compound	symmetry	case	method	D_calc [g/cm^3]	cohesive energy per atom [eV per atom]	total DOS at the Fermi energy [per eV per atom]
U2Co2Ga10H	Cm	NSP calculation	r2SCAN	9.07	3.67	0.514